r²SCAN+rVV10 gives the reaction Si-O + HF → Si-F + H-O of one molecule with one Si-O bond in SiO₂ with an amorphous structure (breaking one 1.62 Å bond, chosen for its low saddle-point energy, between an attacked Si with 4 O ligands and a leaving O linking 2 Si at an angle of 128°) (remark: a learned potential made the glass; the highest of 2 saddles) a zero-point correction to the transition-state energy (relative to the free gas and the empty glass) of -0.01 eV.